Simulation summary

## in-plane diffusion of Nb in the Σ3 (111)/[1$\bar{1}$0] symmetric tilt GB of BCC Mo
DFT-PBEsol results
remark: the same calculation in r2SCAN missed its lab check
energy of the substitutional Nb above the most stable state of Nb there: 0.00 eV
energy of the pair of substitutional Nb and a vacancy on Mo sites above the most stable state of Nb there: 0.82 eV
energy of the Nb interstitial or interstitialcy above the most stable state of Nb there: 0.95 eV

## As-site-doped AlAs (F-43m) with 6.8×10²⁰ S atoms per cm³ (3.12% of that sublattice), non-SOC calculation, ordered array of neutral impurities, host at its undoped r2SCAN lattice constants
DFT-r2SCAN results
remark: not checked against measurements
shift on doping of the lowest level into which the conduction band edge splits: -0.101 eV
spectral weight of the lowest level into which the conduction band edge splits: 30 %
shift on doping of the second-lowest level into which the conduction band edge splits: -0.024 eV
spectral weight of the second-lowest level into which the conduction band edge splits: 66 %

## amorphous In-Ga-Zn oxide (In:Ga:Zn = 5:1:6), Zn atom (bonded to 5 O; 3.86 Å from the defect) at an O vacancy (charge 0; the missing O was bonded to 3 In and 1 Zn; nearest metals Zn at 1.6 Å, In at 2.1 Å, In at 2.3 Å, In at 2.8 Å and In at 2.9 Å)
LAK on r2SCAN geometries results
remark: such values missed their lab check; a learned potential made the glass
quadrupole coupling C_Q of ⁶⁷Zn: 31.0 MHz

## aluminum nitride, Y–Li complex (Y$_{\mathrm{Al}}$–Li$_{\mathrm{Al}}$), charge -1, spin 1/2, about Cs symmetry, nucleus: Al with 4 N at 1.87 to 1.90 Å, 3.09 Å from the atom with the most spin
DFT-HSE06 results
remark: the isotropic part lacks core polarization
principal ²⁷Al hyperfine value (smallest in size): 3.02 MHz
principal ²⁷Al hyperfine value (middle in size): 3.04 MHz
principal ²⁷Al hyperfine value (largest in size): 4.24 MHz

## amorphous GaZnO_x (Ga/Zn = 1/5), Zn atom (bonded to 4 O; 2.88 Å from the defect) at interstitial H (charge +1; as a hydroxyl; nearest metals Zn at 2.4 Å, Zn at 2.5 Å, Zn at 2.5 Å, Zn at 2.6 Å and Zn at 2.6 Å)
LAK on r2SCAN geometries results
remark: such values missed their lab check; a learned potential made the glass
quadrupole coupling C_Q of ⁶⁷Zn: 15.1 MHz

## hydroxylated wurtzite ZnO(10$\bar{1}$0) (OH_t 3.0 nm⁻², OH_br 3.0 nm⁻², H$_2$O 3.0 nm⁻²), C atom (in C2H6Al; bonded to 3 H and Al; one of 2 alike) of the adsorbed product of the step O-H* + AlMe3 → O-AlMe2* + CH4, adsorption density 0.75 nm⁻²
r2SCAN ΔSCF on r2SCAN+rVV10 geometries results
remark: not checked against measurements; the product may have lower forms
core-level C 1s binding-energy shift (relative to C bonded to 3 H and Al in gaseous AlMe3): -1.61 eV
initial-state part of the C 1s shift (relative to C bonded to 3 H and Al in gaseous AlMe3): -0.70 eV
final-state (screening) part of the C 1s shift (relative to C bonded to 3 H and Al in gaseous AlMe3): -0.91 eV

## gas-phase ligand exchange Mo((CH3)3CN)2(N(CH3)2)2 + SiH(CH3)3 → MoH((CH3)3CN)2(N(CH3)2) + Si(CH3)3(N(CH3)2)
transition-state theory with Eckart tunneling on PBE0-D3(BJ)//ωB97X-D3(BJ) results
remark: not checked against measurements
log10 of the rate constant in cm³ molecule⁻¹ s⁻¹ (100 °C, high-pressure limit): -26.5
log10 of the rate constant in cm³ molecule⁻¹ s⁻¹ (200 °C, high-pressure limit): -24.6
log10 of the rate constant in cm³ molecule⁻¹ s⁻¹ (300 °C, high-pressure limit): -23.3
log10 of the rate constant in cm³ molecule⁻¹ s⁻¹ (400 °C, high-pressure limit): -22.4

## amorphous GaZnO_x (Ga/Zn = 1/2), O atom (neighbours Ga at 1.92 Å (which has 5 O), Zn at 1.93 Å (4 O), Zn at 1.95 Å (4 O), Zn at 2.39 Å (5 O)), no defects, quench #1, broadening = 1 eV, energy calibrated to expt. ZnO peak
LAK with a full core hole on r2SCAN geometries results
remark: such values missed their lab check; a learned potential made the glass
onset of the O K-edge absorption (where the cross-section reaches 0.25 Mb): 532.26 eV
centroid of the O K-edge absorption (over 528 to 548 eV): 538.64 eV
peak energy of the O K-edge absorption (1st of 3 peaks): 534.1 eV
peak energy of the O K-edge absorption (2nd of 3 peaks): 540.5 eV
peak energy of the O K-edge absorption (3rd of 3 peaks): 544.9 eV